First-principles data

We ran DFT (r2SCAN) on a (001) slab of BaIr<sub>2</sub>Si<sub>9</sub> (C2/c) (Si termination above 2 Si) and found that its Si surface-atom displacement along the outward normal, referenced to the slab center is -0.10 Å.

We ran r2SCAN+U on a (100) slab of Cu<sub>2</sub>Fe<sub>2</sub>Ge<sub>4</sub>O<sub>13</sub> (P2<sub>1</sub>/m) (O termination above half a plane of Ge, 2 O, half a plane of Ge, half a plane of Ge and Ge) and found that its O surface-atom displacement along the outward normal, referenced to the slab center is 0.05 Å.